Calculated properties

When a surface Ti atom (bonded to 5 N, and to C of the adsorbate; level with the adsorbate-free surface's top heavy atom) beside intact adsorbed hexafluoroacetylacetone (enol) on pristine TiN(100) (adsorbed at an areal density of 0.86/nm²) is calculated with r²SCAN ΔSCF on r²SCAN+rVV10 geometries (remark: its lab check passed, but had no case like this; at best metastable, as a reacted form is lower), the ΔBE(Ti 2p3/2) vs. the substrate peak is 0.23 eV, the Ti 2p3/2 core-level shift excluding final-state screening, relative to the same line of the substrate is 0.24 eV and the screening component of the substrate-referenced titanium 2p3/2 binding-energy shift is -0.01 eV.

We ran r²SCAN ΔSCF on r²SCAN+rVV10 geometries on a surface Ti atom (bonded to 8 Si, and to F of the adsorbate; 0.1 Å above the adsorbate-free surface's top heavy atom) beside intact adsorbed SiF4 on clean (001)-oriented C54 TiSi2 surface (adsorbed at an areal density of 0.64/nm²) (remark: its lab check passed, but had no case like this; the thin slab distorts; the surface is metastable, as it has a lower form; a bond of the surface opens) and found that its ΔBE(Ti 2p3/2) vs. the substrate peak is 0.85 eV, its Ti 2p3/2 core-level shift excluding final-state screening, relative to the same line of the substrate is 1.26 eV and its screening component of the substrate-referenced titanium 2p3/2 binding-energy shift is -0.41 eV.